1. Pt(111) clean surface, reaction Ru(dmbd)(CO)3 → C9H9O3Ru* + H* (dissociative adsorption; dmbd = 2,3-dimethylbutadiene), 1.07 nm² cell: r²SCAN+rVV10 (remark: a bond of the adsorbed molecule has already changed; its electronic state is in doubt) ZPE shift of the initial-state adsorption energy (before reaction) 0.00 eV
2. (101) surface of α-cristobalite SiO2 with a single-silanol density of 4.9 nm⁻², surface O atom (bonded to Si, and to Si of the adsorbate; level with the adsorbate-free surface's top heavy atom) beside the adsorbed product of the step O-SiH2(NEt2)* + O3 → O-SiH2(NEtCHMe-OOOH)* (earlier: SiH2(NEt2)2 binds at O-H and loses NEt2 as HNEt2), coverage 0.61 per nm²: r²SCAN+rVV10 (remark: the product may have lower forms) O-Si bond distance 1.60 Å, O–Si bond length to the adsorbate 1.63 Å
3. MgZn7Se8 (F-43m, #216), Pt_Zn defect, an ordered alloy, on the 4b site with 4 Se neighbours at a mean 2.47 Å, with the pure elements as reservoirs: rev-vdW-DF2 with HSE06 band edges (remark: not checked against measurements) defect formation energy with EF halfway between the VBM and CBM 2.96 eV, defect charge state q (EF at midgap) 0.00 e
4. perovskite CaTiO3 with 1 Pb for Ca in 8 formula units, stress-free, space group Pm, pseudocubic axes a ≤ b ≤ c: DFT (LDA) (remark: not checked against measurements; the perovskite cell's tilts and polarity may come from its cation order; the cell is polar, so this may be a frozen ferroelectric's response; includes local shifts around the defects) ionic polarisation (point-charge model, formal valences) 6.4 μC/cm²